Computed values

r2SCAN predicts that La4AgZn (P4/mmm) has an average Bader volume of La of 31.1 Å³, an average Bader volume of Ag of 32.0 Å³ and an average Bader volume of Zn of 29.1 Å³.

r²SCAN+rVV10 gives orthorhombic MgCaSrSbAs (Cmc2_1, orthorhombic) an average Bader volume of Sr of 21.9 Å³, an average Bader volume of Ca of 15.1 Å³, an average Bader volume of Mg of 7.4 Å³, an average Bader volume of Sb of 52.4 Å³ and an average Bader volume of As of 49.3 Å³.

r²SCAN+rVV10 predicts that monoclinic SnH2F2 (P2_1, monoclinic) has an average Bader volume of Sn of 25.7 Å³, an average Bader volume of H of 7.8 Å³ and an average Bader volume of F of 14.9 Å³.

r2SCAN predicts that Ti2FePdSb2 (I-42d) has an average Bader volume of Ti of 11.4 Å³, an average Bader volume of Fe of 15.6 Å³, an average Bader volume of Pd of 21.2 Å³ and an average Bader volume of Sb of 25.2 Å³.

r2SCAN gives ScSn (Pnma) an average Bader volume of Sc of 13.4 Å³ and an average Bader volume of Sn of 34.1 Å³.

r2SCAN predicts that monoclinic Zn2Au2Ni (C2/m, monoclinic) has an average Bader volume of Ni of 12.2 Å³, an average Bader volume of Au of 18.9 Å³ and an average Bader volume of Zn of 11.4 Å³.

r2SCAN gives hexagonal Ni12Yb2As7 (P-6, hexagonal) an average Bader volume of Yb of 14.5 Å³, an average Bader volume of Ni of 11.6 Å³ and an average Bader volume of As of 16.5 Å³.

r²SCAN+U predicts that monoclinic CrHg5O6 (C2/c, monoclinic) has an average Bader volume of Hg of 24.1 Å³, an average Bader volume of Cr of 7.4 Å³ and an average Bader volume of O of 14.8 Å³.

r²SCAN+rVV10 predicts that monoclinic InLuBr6 (C2, monoclinic) has an average Bader volume of Lu of 14.0 Å³, an average Bader volume of In of 15.1 Å³ and an average Bader volume of Br of 37.3 Å³.

r2SCAN gives orthorhombic Zn4YCa2Si4 (Immm, orthorhombic) an average Bader volume of Ca of 13.8 Å³, an average Bader volume of Y of 16.5 Å³, an average Bader volume of Zn of 17.9 Å³ and an average Bader volume of Si of 23.4 Å³.

r²SCAN+rVV10 gives BiSb (P2/m) an average Bader volume of Bi of 33.1 Å³ and an average Bader volume of Sb of 33.8 Å³.

r2SCAN predicts that orthorhombic Fe6Ti5Hf (Cmmm, orthorhombic) has an average Bader volume of Hf of 12.8 Å³, an average Bader volume of Ti of 9.5 Å³ and an average Bader volume of Fe of 16.2 Å³.